First-principles data

Compound  Case  Theory  Remark  Result
thermal ALD of CuAl2 on Al-terminated θ-CuAl2(001) from Cu(P(CH3)3)Cp, then Al(CH3)2Cl, then H2  doses: 10 Pa for 2 s then 100 Pa for 10 s then 100 Pa for 10 s, with 5 s purges  a mean-field microkinetic model on rev-vdW-DF2 (worse than guessing on published processes)  this model missed its lab check; the precursor already loosens a ligand as it lands; the model has no sink for the precursor's carbon, so any that stays limits growth; saturation is unsure, as dense layers rebuild the surface; self-limited growth, off the film's composition, with solid C favoured; the amount may depend on the film's assumed reach  net Al growth per cycle at 400 °C 2.2 atoms/nm²; net Cu growth per cycle at 400 °C 4.9 atoms/nm²
thermal atomic layer deposition of TiAl on Al-terminated γ-TiAl(110) using Ti(N(CH3)2)4 followed by AlI3 and then H2  doses: 10 Pa for 2 s then 100 Pa for 10 s then 100 Pa for 10 s, with 5 s purges  a mean-field microkinetic model on optB88-vdW//rev-vdW-DF2 (worse than guessing on published processes)  this model missed its lab check; the model has no sink for the precursor's carbon, so any that stays limits growth; saturation is unsure, as dense layers rebuild the surface; etching, with solid C favoured; that may be false, as this functional puts deposition too far uphill; the amount may depend on the film's assumed reach  net Al growth per cycle at 400 °C -7.5 atoms/nm²; net Ti growth per cycle at 400 °C -7.5 atoms/nm²